DFT results

crystal & symmetry & method & remark & alloy formation energy referenced to the Fm-3m phases of iron and cobalt [meV atom⁻¹] \\
\hline
tetragonal Fe3Co5 & I4/mmm, tetragonal & AM05 & doubtful: it includes the strain energy of another functional's geometry & 12.95 \\
FeCo3 & Pm-3m & HISS & doubtful: it includes the strain energy of another functional's geometry & -602.7 \\